AgCdScSe$_3$ [No. 8] by r2SCAN+D3(BJ)-ATM => V/N 27.7 Å^3/atom